crystal & system & functional & remark & transition-state energy relative to the gas-phase molecule and pristine glass [eV] \\
\hline
Si52N56H16 supercell representing Si-rich amorphous SiN:H with 13 at% H & reaction Si-Si + NH3 → Si-NH2 + H-Si of one molecule with one Si-Si bond, mean over 3 typical bonds & r2SCAN on r2SCAN+rVV10 geometries & barely checked against measurements; the glass is a bond-switching model; probably about 0.2 eV too low, to judge by coupled cluster on molecules; many such bonds gave no path; at some sites a higher saddle may lie on the way & 2.77 \\